DFT results

Crystal & Method & Remark & Standard deviation over sites of the lowest single-hop barrier for proton transfer to another O, charge +1 [eV] \\
\hline
H at an interstitial site in low-density amorphous InGaZnO$_{4}$, ρ = 4.75 g cm⁻³ & HSE06 (relaxed in HSE06) & a learned potential made the glass; not checked against measurements & 0.27 \\